Simulation summary

Crystal  Case  Method  Remark  Estimated outward kinetic energy Ek retained by TiO after ejection by a recoil of 13.85 eV [eV]  Estimated outward kinetic energy Ek retained by TiO after ejection by a recoil of 14.61 eV [eV]
initially adsorbate-free TiN(100) slab with O added at an areal density of 8.4 nm⁻²  recoil ejection of TiO from the surface, whole-group outward normal kick of TiO (shared ligands counted), surface bonds 5 Ti-N + 1 O-Ti, Ti depth 1.80 Å below the highest atom, 0.71 nm² cell at 0 K  r2SCAN molecular dynamics  not checked against measurements  0.41  1.44